Simulation summary

Compound & Space group & Theory & Result \\
\hline
Ni2MnMoP4 & Pmm2 & r²SCAN & states at the Fermi level 0.28 per eV per atom \\
TiRb2TeO6 & R3 & HSE06 & calculated least direct gap 3.91 eV; calculated band gap with spin-orbit coupling 3.91 eV; calculated least direct gap with spin-orbit coupling 3.91 eV \\
PuICl & P3m1 & r2SCAN+rVV10 & mean Bader basin volume (Pu) 23.8 Å³; mean Bader basin volume (I) 43.5 Å³; mean Bader basin volume (Cl) 31.1 Å³ \\
C6H14ClNO & P2_1 & r2SCAN+rVV10 & electrons per atom (filled shells, C 2p) 2.9; band centre from the valence band top (filled shells, C 2p) -4.74 eV; electrons per atom (filled shells, H 1s) 0.7; band centre from the valence band top (filled shells, H 1s) -5.01 eV; electrons per atom (filled shells, O 2p) 4.3; band centre from the valence band top (filled shells, O 2p) -2.94 eV \\
MnGeF6 & R-3 & r2SCAN+U & quadrupole coupling size (Ge) 1.62 MHz; highest NQR line (Ge) 0.271 MHz; field gradient Vzz (F) 15.3 ×10²¹ V/m²; field gradient's asymmetry (F) 0.15 \\
Zr4N3 & C2/m & r²SCAN & states at the Fermi level 0.35 per eV per atom \\
Pt3MgSc2 & P4/mmm & r²SCAN & plasma frequency 6.72 eV; rms Fermi velocity 8.31 ×10⁵ m/s; resistivity times mean free path 9.43 ×10⁻¹⁶ Ω m²; lowest plasma frequency 6.53 eV; highest plasma frequency 7.07 eV; resistivity times mean free path along best axis 8.56 ×10⁻¹⁶ Ω m² \\
CoIr2Zn & R3m & r²SCAN & sizes of spin moments (with spin-orbit coupling, Co) 2.11 μB; sizes of spin moments (with spin-orbit coupling, Ir) 0.35 μB; net spin moment (with spin-orbit coupling) 2.66 μB per formula unit \\
Bi2PtPd4 & C2/m & r²SCAN & absorption of a small sphere in water (400 to 700 nm) 18 μm²/μm³; absorption of a small sphere in water (700 to 1350 nm) 4.8 μm²/μm³ \\
Cd2MgO3 & P-3m1 & HSE06 & calculated least direct gap 2.11 eV; calculated band gap with spin-orbit coupling 2.07 eV \\
SnVSc & P4/nmm & r²SCAN & mean Bader basin volume (Sc) 12.7 Å³; mean Bader basin volume (V) 15.5 Å³; mean Bader basin volume (Sn) 33.5 Å³ \\
K4GeSiSe6 & P1 & r2SCAN+rVV10 & electrons per atom (filled shells, K 3p) 6.0; band centre from the valence band top (filled shells, K 3p) -13.05 eV; electrons per atom (filled shells, Ge 4s) 1.3; band centre from the valence band top (filled shells, Ge 4s) -9.20 eV; electrons per atom (filled shells, Ge 4p) 2.3; electrons per atom (filled shells, Si 3p) 2.3 \\